First-principles data

According to HSE, lanthanum yttrium oxide (Ibca) has a calculated minimum direct band gap of 5.23 eV and a calculated Eg^SOC of 5.21 eV. According to HSE, Cs2Cu2ZrSe4 (C222) has a calculated minimum direct band gap of 2.97 eV and a calculated Eg^SOC of 2.60 eV. According to HSE, C15H13IN2OS (P-1) has a calculated minimum direct band gap of 3.19 eV, a calculated Eg^SOC of 3.03 eV and a calculated lowest direct bandgap including spin-orbit interaction of 3.17 eV. At the r²SCAN level, BaY2Ge3O10 (P21/m) shows a calculated minimum direct band gap of 4.42 eV.